Calculated properties

Compound, Symmetry, System, Functional, Volume per atom [A^3/atom]
CsRb2Ir3S6, Cm, -2% biaxial strain in the (001) plane, PET-MAD-S 1.6+D3(BJ) (machine-learned potential), 20.8
RbKCaPbO₄, P2/m, -, DFT (PBEsol), 16.2